DFT results

1. Cs2TiBr6 (space group Fm-3m): r2SCAN energy of formation -1.76 eV per atom [experiment: formation enthalpy -1553 kJ/mol]
2. IrSeBr (space group R-3): r2SCAN+rVV10 energy of formation -0.33 eV per atom